First-principles data

With ωB97M-V//r2SCAN+rVV10, we obtain for the reaction O-H* + HfCp(NMe2)3 → O-Hf(C5H5)(NMe2)2* + HNMe2 (HfCp(NMe2)3 = (cyclopentadienyl)tris(dimethylamido)hafnium) at a full inhibitor layer of butyltrihydroxysilane (bound by Si(nBu)(OH)3 + H* → SiC4H11O2* + H2O; 2.8 per nm²) on amorphous SiO2 with 4.1 OH per nm² (1.45 nm² cell) (remark: not checked against measurements; an unconfirmed saddle; one patch of a glass that a learned potential made; the slab has a lower form) a ΔE‡ relative to the separated reactants of -0.14 eV, an E_TS − E_IS, with the adsorbed state as initial state (IS) of 0.99 eV and a ΔE_TS = E_TS(with inhibitor) − E_TS(without inhibitor), best site on each surface of 1.57 eV. Calculations on the reaction Si-O + NH3 → Si-NH2 + H-O of one molecule with one Si-O bond in amorphous SiOCN with 11 at.% H (Si40O40N18C10H14 model) (at one 1.64 Å bond picked as typical, with the attacked Si bonded to 4 O, and the leaving O to 2 Si at an angle of 114° to the bond) with r2SCAN+rVV10 (remark: barely checked against measurements; the glass is a bond-switching model; probably about 0.2 eV too low, to judge by coupled cluster on molecules; the search may have missed a lower form) yield a barrier height ΔE‡ relative to the infinitely separated molecule and glass of 1.87 eV and a ΔE‡ relative to the molecule's lowest minimum beside the bond of 2.24 eV. With optB88-vdW//r2SCAN+rVV10, we obtain for the reaction CoCp2 → C10H9Co* + H* (by C-H scission; CoCp2 = bis(cyclopentadienyl)cobalt) at a full inhibitor layer of (dimethylamino)trimethylsilane (bound by SiMe3(NMe2) → SiC5H14N* + ½ H2; 2.0 per nm²), less one molecule per cell, on clean Co(0001) (1.47 nm² cell) (remark: not checked against measurements; its electronic state is in doubt) a ΔE‡ relative to the separated reactants of -0.94 eV, an E_TS − E_IS, with the adsorbed state as initial state (IS) of 0.42 eV, a ΔE_TS = E_TS(with inhibitor) − E_TS(without inhibitor), best site on each surface of 0.08 eV and a ΔE, separated reactants → adsorbed products of -1.68 eV. Calculations on the reaction O-H* + PH3 → O-PH2* + H2 on non-crystalline Al2O3 with 7.2 surface OH groups per square nanometer (1.11 nm² cell) with ωB97M-V//r2SCAN+rVV10 (remark: r2SCAN+rVV10 missed its lab check on barriers; one patch of a glass that a learned potential made; other bonds change too; the slab has a lower form) yield a ΔE‡ relative to the separated reactants of 2.04 eV. Calculations on the reaction HfCl4 → HfCl3* + Cl* at a full inhibitor layer of trimethoxy(phenyl)silane (bound by SiPh(OMe)3 → SiC9H13O3* + ½ H2; 1.3 per nm²), less one molecule per cell, on bare W(110) (1.48 nm² cell) with optB88-vdW//r2SCAN+rVV10 (remark: not checked against measurements) yield a ΔE‡ relative to the separated reactants of -2.70 eV, an E_TS − E_IS, with the adsorbed state as initial state (IS) of 0.07 eV, a ΔE_TS = E_TS(with inhibitor) − E_TS(without inhibitor), best site on each surface of -0.26 eV and a ΔE, separated reactants → adsorbed products of -2.76 eV. Calculations on the reaction O-H* + HfCp2Me2 → O-Hf(C5H5)2Me* + CH4 (HfCp2Me2 = bis(cyclopentadienyl)dimethylhafnium) at a full inhibitor layer of butanethiol (bound by BuSH + OH* → C4H9S* + H2O; 3.3 per nm²) on non-crystalline HfO2 with 6.7 surface OH groups per square nanometer (1.19 nm² cell) with rev-vdW-DF2//r2SCAN+rVV10 (remark: not checked against measurements; a spectator ligand has slipped on or left its metal; a surface atom is drawn up, over an unknown barrier; an unconfirmed saddle; one patch of a glass that a learned potential made) yield a ΔE‡ relative to the separated reactants of 1.65 eV, an E_TS − E_IS, with the adsorbed state as initial state (IS) of 2.26 eV and a ΔE_TS = E_TS(with inhibitor) − E_TS(without inhibitor), best site on each surface of 1.92 eV. Calculations on the reaction [C4H9O3P]H* + Hf(MeCp)2Me(OMe) → [C4H9O3P]Hf(MeCp)2(OMe)* + CH4 (Hf(MeCp)2Me(OMe) = methoxo(methyl)bis(methylcyclopentadienyl)hafnium) at a full inhibitor layer of butylphosphonic acid (bound by BuPO3H2 → PC4H10O3* + ½ H2; 5.4 per nm²), less one molecule per cell, on clean Cu(111) (1.48 nm² cell) with r2SCAN+rVV10 (remark: not checked against measurements; the reference layer relaxed to a lower form) yield a ΔE‡ relative to the separated reactants of 1.67 eV, an E_TS − E_IS, with the adsorbed state as initial state (IS) of 2.28 eV, a ΔE, separated reactants → adsorbed products of 0.89 eV and a net reaction energy with reactants and products at infinite separation of 0.45 eV. With PBE0-D3(BJ) on r2SCAN+rVV10 geometries, we obtain for the reaction Si-N + H2O → Si-OH + H-N of one molecule with one Si-N bond in vitreous Si2N2O (mean over 3 typical bonds) (remark: barely checked against measurements; a learned potential made the glass; probably about 0.2 eV too low, to judge by coupled cluster on molecules; at some sites the attacked bond doesn't fully break) a barrier height ΔE‡ relative to the infinitely separated molecule and glass of 2.29 eV. With optB88-vdW//r2SCAN+rVV10, we obtain for the reaction O-H* + MoCl5 → O-MoCl4* + HCl at a full inhibitor layer of acetylacetone (enol) (bound by Hacac + OH* → C5H7O2* + H2O; 2.0 per nm²), less one molecule per cell, on non-crystalline TiO2 with 4.1 surface OH groups per square nanometer (1.46 nm² cell) (remark: not checked against measurements; one patch of a glass that a learned potential made) a ΔE‡ relative to the separated reactants of -1.03 eV, an E_TS − E_IS, with the adsorbed state as initial state (IS) of 0.21 eV, a ΔE_TS = E_TS(with inhibitor) − E_TS(without inhibitor), best site on each surface of -0.13 eV, a ΔE, separated reactants → adsorbed products of -1.39 eV and a net reaction energy with reactants and products at infinite separation of -0.85 eV. Calculations on the reaction Ru(tmm)(CO)3 → C7H5O3Ru* + H* (by C-H scission; Ru(tmm)(CO)3 = tricarbonyl(trimethylenemethane)ruthenium) on clean Ru(0001) (1.01 nm² cell) with RPBE//r2SCAN+rVV10 (remark: r2SCAN+rVV10 missed its lab check on barriers) yield a ΔE‡ relative to the separated reactants of -0.46 eV. With PBE0-D3(BJ) on r2SCAN+rVV10 geometries, we obtain for the reaction Si-N + H2S → Si-SH + H-N of one molecule with one Si-N bond in hydrogenated amorphous silicon carbonitride (SiCN:H) with 39% H (modelled as Si36N22C28H54) (at one 1.75 Å bond picked as typical, with the attacked Si bonded to 1 N and 3 C, and the leaving N to 3 Si at angles of 119° and 143° to the bond) (remark: barely checked against measurements; the glass is a bond-switching model; probably about 0.2 eV too low, to judge by coupled cluster on molecules) a barrier height ΔE‡ relative to the infinitely separated molecule and glass of 1.85 eV and a ΔE‡ relative to the molecule's lowest minimum beside the bond of 2.16 eV. With rev-vdW-DF2//r2SCAN+rVV10, we obtain for the reaction BuCHCH2 → C6H11* + H* (by C-H scission, on the surface's metal atoms; BuCHCH2 = 1-hexene) on bare (100) face of TiN (1.16 nm² cell) (remark: r2SCAN+rVV10 missed its lab check on barriers) a ΔE‡ relative to the separated reactants of 0.70 eV. With optB88-vdW//r2SCAN+rVV10, we obtain for the reaction [C4H9S]* + HfCl4 → Cl* + [C4H9S]HfCl3* at a full inhibitor layer of butanethiol (bound by BuSH → C4H9S* + ½ H2; 5.9 per nm²), less one molecule per cell, on clean Mo(110) (1.54 nm² cell) (remark: not checked against measurements; the top may be a constrained point on the way into the layer) a ΔE‡ relative to the separated reactants of 1.19 eV. Calculations on the etch step Cl(g) → Cl (on the site's own Si), with the surface's Si-Si (the named bond) parted (the first reaction of Cl• near the Si-Si back bond of (*Si)2SiCl2; once the site has reacted with 1 HCl) on Si(111) covered by 1 ML H (one per top Si atom) (1.15 nm² cell) with HSE06-D3(BJ)//r2SCAN+rVV10 (remark: this method missed its lab check on barriers; a barrierless path may exist; another bond may react more easily; its electronic state is in doubt; semilocal DFT tends to lower or remove radicals' barriers; the etchant has already bound at the start; the path was followed in a higher electronic state; the saddle may be that of another motion; without the halogen atom's spin-orbit coupling) yield a saddle-point energy relative to the separated reactants of -0.83 eV. With optB88-vdW//r2SCAN+rVV10, we obtain for the reaction [C6H6N]* + Hf(NMe2)4 → NMe2* + [C6H6N]Hf(NMe2)3 (Hf(NMe2)4 = tetrakis(dimethylamido)hafnium) at a full inhibitor layer of aniline (bound by aniline → C6H6N* + ½ H2; 4.3 per nm²) on bare (110) face of NiAl (0.92 nm² cell) (remark: not checked against measurements; an inhibitor lifts off the surface, over an unknown barrier; from a constrained structure, not a true saddle; its electronic state is in doubt) a ΔE‡ relative to the separated reactants of 3.59 eV and an E_TS − E_IS, with the adsorbed state as initial state (IS) of 4.60 eV. Calculations on the reaction [C4H11O3Si]* + Ru(tmm)(CO)3 → [C4H11O3Si]Ru(tmm)(CO)2* + CO (Ru(tmm)(CO)3 = tricarbonyl(trimethylenemethane)ruthenium) at a full inhibitor layer of butyltrihydroxysilane (bound by Si(nBu)(OH)3 + NH2* → SiC4H11O3* + NH3; 3.4 per nm²) on a-Si3N4 slab terminated by NH2 (4.3 nm⁻²) and NH (4.3 nm⁻²) (1.16 nm² cell) with ωB97M-V//r2SCAN+rVV10 (remark: not checked against measurements; its edge-sharing tetrahedra may be unusually reactive; one patch of a glass that a learned potential made; the slab has a lower form) yield a ΔE‡ relative to the separated reactants of 1.41 eV, an E_TS − E_IS, with the adsorbed state as initial state (IS) of 2.03 eV, a ΔE, separated reactants → adsorbed products of 0.89 eV and a net reaction energy with reactants and products at infinite separation of 0.94 eV.